Crystal & Space group & Method & Result \\
\hline
InO4Rb2Rh & #164 & r²SCAN & electrons per atom (filled shells, Rh 4d) 7.4; band centre from the valence band top (filled shells, Rh 4d) -2.25 eV; electrons per atom (filled shells, O 2p) 5.0; band centre from the valence band top (filled shells, O 2p) -3.39 eV \\
Cu2Sc7Se2 & #44 & r²SCAN & electrons per atom (filled shells, Sc 3d) 1.9; band centre from the Fermi level (filled shells, Sc 3d) -1.55 eV; electrons per atom (filled shells, Cu 3d) 9.6; band centre from the Fermi level (filled shells, Cu 3d) -3.58 eV; electrons per atom (filled shells, Se 4p) 4.8; band centre from the Fermi level (filled shells, Se 4p) -4.97 eV \\
Mo2Ni6Rh & #12 & r²SCAN & electrons per atom (filled shells, Mo 4d) 5.3; band centre from the Fermi level (filled shells, Mo 4d) -3.44 eV; electrons per atom (filled shells, Ni 3d) 8.8; band centre from the Fermi level (filled shells, Ni 3d) -2.14 eV; electrons per atom (filled shells, Rh 4d) 8.3; band centre from the Fermi level (filled shells, Rh 4d) -3.42 eV \\
Cs2F12Ni3V & #166 & r²SCAN+U & electrons per atom (filled shells, Cs 5p) 6.0; band centre from the valence band top (filled shells, Cs 5p) -6.42 eV; electrons per atom (filled shells, Ni 3d) 8.1; band centre from the valence band top (filled shells, Ni 3d) -2.06 eV; electrons per atom (filled shells, V 3d) 2.7; band centre from the valence band top (filled shells, V 3d) -4.58 eV \\
SrBiAuTe3 & P21/m & r²SCAN+rVV10 & electrons per atom (filled shells, Bi 6s) 2.0; band centre from the valence band top (filled shells, Bi 6s) -11.18 eV; electrons per atom (filled shells, Bi 6p) 2.5; electrons per atom (filled shells, Au 5d) 9.8; band centre from the valence band top (filled shells, Au 5d) -4.10 eV; electrons per atom (filled shells, Te 5s) 1.9 \\
Ba3CuSi2 & #62 & r²SCAN & electrons per atom (filled shells, Ba 5p) 6.0; band centre from the Fermi level (filled shells, Ba 5p) -13.72 eV; electrons per atom (filled shells, Cu 3d) 9.8; band centre from the Fermi level (filled shells, Cu 3d) -2.81 eV; electrons per atom (filled shells, Si 3p) 4.0; band centre from the Fermi level (filled shells, Si 3p) -1.09 eV \\
Cs3O16P3Re4 & #215 & r²SCAN & electrons per atom (filled shells, Cs 5p) 6.0; band centre from the valence band top (filled shells, Cs 5p) -10.02 eV; electrons per atom (filled shells, Re 5d) 4.8; band centre from the valence band top (filled shells, Re 5d) -5.30 eV; electrons per atom (filled shells, P 3p) 1.0; band centre from the valence band top (filled shells, P 3p) -9.19 eV \\
C4H5FO2 & #14 & r²SCAN+rVV10 & electrons per atom (filled shells, C 2p) 2.5; band centre from the valence band top (filled shells, C 2p) -4.69 eV; electrons per atom (filled shells, H 1s) 0.6; band centre from the valence band top (filled shells, H 1s) -5.12 eV; electrons per atom (filled shells, O 2p) 4.6; band centre from the valence band top (filled shells, O 2p) -4.08 eV \\
GaSbV6 & #200 & r²SCAN & electrons per atom (filled shells, V 3d) 4.0; band centre from the Fermi level (filled shells, V 3d) -1.41 eV; electrons per atom (filled shells, Ga 4s) 1.2; band centre from the Fermi level (filled shells, Ga 4s) -7.16 eV; electrons per atom (filled shells, Ga 4p) 2.8; band centre from the Fermi level (filled shells, Ga 4p) -2.65 eV \\
Ba2Ce3O8 & #12 & r²SCAN & electrons per atom (filled shells, O 2p) 4.8; band centre from the valence band top (filled shells, O 2p) -1.06 eV \\
promethium nitride & #225 & r²SCAN & electrons per atom (filled shells, Pm 5d) 1.5; band centre from the valence band top (filled shells, Pm 5d) -1.78 eV; electrons per atom (filled shells, N 2p) 4.1; band centre from the valence band top (filled shells, N 2p) -1.57 eV \\
sodium scandium tetrafluoride & #144 & r²SCAN & electrons per atom (filled shells, Sc 3d) 1.0; band centre from the valence band top (filled shells, Sc 3d) -2.27 eV; electrons per atom (filled shells, F 2p) 5.6; band centre from the valence band top (filled shells, F 2p) -1.39 eV \\